{"formula": "fluorite-type PtIn2", "case": "Re dopant on an In site, 1 of 16 replaced", "xc": "LDA", "mean density of states in a window of roughly ±0.4 eV centred on EF [states/eV per atom]": 0.478}
{"formula": "D019 WIr3", "sg": "P63/mmc", "case": "Cu substituting for Ir, 1 in 18", "xc": "r²SCAN+SOC", "mean density of states in a window of roughly ±0.4 eV centred on EF [states/eV per atom]": 0.556}